Task: estimate the r2SCAN meta-GGA result for carbon on the silicon site adjacent to oxygen on the nitrogen site (C_{Si}–O_{N}) in beta-Si3N4 (P6_3/m) (charge -1, on the N site with 3 Si at 1.73 to 1.74 Å) (remark: such values missed their lab check).
Answer: initial-state N 1s core-level binding energy shift relative to pristine bulk for an atom 1.9 Å from the defect center (3rd highest value among 3 inequivalent site types at that distance) -0.68 eV, initial-state ΔEB(N 1s) w.r.t. perfect crystal (one atom at r = 1.9 Å from defect center, 2nd highest value of 3 site types at this r) -0.17 eV, initial-state ΔEB(N 1s), defective minus perfect crystal, for a single atom 1.9 Å from the defect centre (highest signed value of 3 site types there) 0.01 eV, N 1s initial-state CLS (binding-energy scale, perfect-crystal reference) of one atom at a distance of 3.1 Å from the defect centre -0.33 eV, N 1s initial-state CLS (binding-energy scale, perfect-crystal reference) of one atom at a distance of 3.5 Å from the defect centre -0.35 eV and N 1s initial-state CLS (binding-energy scale, perfect-crystal reference) of one atom at a distance of 3.9 Å from the defect centre -0.39 eV